{"formula": "rhombohedral perovskite LAO", "case": "defect pair of a strontium atom occupying a lanthanum lattice site and a hydrogen interstitial", "xc": "HSE06 hybrid DFT", "remark": "shallow levels aren't counted", "most positive stable charge state [e]": 1, "lowest stable charge state [e]": -2}